Within PBE, trigonal GeSi5 (P3m1) is found to have a unit-cell parameter a of 3.904 Å and a lattice parameter c of 9.557 Å.